1. a (001) superlattice of rock-salt MgO and CaO, 1 and 1 cation planes in turn, stress-free, space group P4/mmm, pseudocubic axes a ≤ b: PBEsol on r2SCAN+rVV10 geometries (remark: not checked against measurements) mean Born effective charge of Mg along a 2.08 e, mean Born effective charge of Mg along b 2.08 e, mean Born effective charge of Mg along c 2.14 e, mean Born effective charge of Ca along a 2.36 e, mean Born effective charge of Ca along b 2.36 e, mean Born effective charge of Ca along c 2.27 e
2. the reaction Rh(acac)(CO)2* → Rh(CH3C(O)CHC(CH2)O)(CO)2* + H* on Rh(111) precovered with 10.2 Si per nm², 1.57 nm² cell, acac: acetylacetonate: optB88-vdW//rev-vdW-DF2 (remark: the same calculation in rev-vdW-DF2 missed its lab check on clean surfaces' barriers) activation barrier from the adsorbed reactant 1.07 eV, energy of the transition state relative to the gas-phase reactant -1.96 eV